Computed values

Q: What does r²SCAN give for TiSb2 (I4/mcm)?
A: The formation energy is -0.42 eV per atom.